Computed values

PdGeS2Se in C2/m | r2SCAN+rVV10 | hole mass (harmonic mean over directions): 1.359 m_e
chalcopyrite CdSiAs2, N_{As} defect, 1 in 16 | HSE | calculated widest gap near the Fermi level: 1.090 eV | calculated gap between filled and empty levels: 1.090 eV; vs expt.: undoped CdSiAs2 (I-42d): band gap 1.6 eV
IrRh2Al8 in P1 | vdW-DF-cx | density of states within about 0.4 eV of the Fermi level: 0.338 states/eV per atom
VCrFe4Pt18 in I4/mmm | GGA-PBEsol (remark: not the ground state) | density of states within about 0.4 eV of the Fermi level: 1.114 states/eV per atom | spin polarisation near the Fermi level: -13.64 % | shear modulus (Hill average): 107.5 GPa | Young's modulus (Hill average): 283.6 GPa | highest zone-centre vibration of the computed cell: 228.7 cm⁻¹ | largest spin moment on one atom: 3.338 μB